m-HfO2, carbon–tungsten defect pair (CO–WHf), charge -2, spin 1, on the O site with 4 Hf at a mean 2.20 Å, about C1 symmetry, nucleus: W with 1 C at 2.04 Å and 6 O at 2.07 to 2.23 Å, part of the defect and with the most spin | DD-PBE0 on HSE06 geometries (remark: transition-metal guests' couplings missed their lab check; much of the isotropic part may be the PAW potential's error; the PAW potential made test molecules' isotropic parts too large; the orbital term is left out, and may be large; the isotropic part lacks core polarization) | isotropic hyperfine parameter a for ¹⁸³W -175 MHz
c-Si, substitutional tungsten atom (WSi), charge -1, spin 1/2, about D2d symmetry, nucleus: W with 4 Si at 2.41 Å, part of the defect and with the most spin | HSE (remark: transition-metal guests' couplings missed their lab check; much of the isotropic part may be the PAW potential's error; the PAW potential made test molecules' isotropic parts too large; the orbital term is left out, and may be large; the isotropic part lacks core polarization; in a test radical the isotropic part was over 25% off the all-electron value) | isotropic hyperfine parameter a for ¹⁸³W -43.4 MHz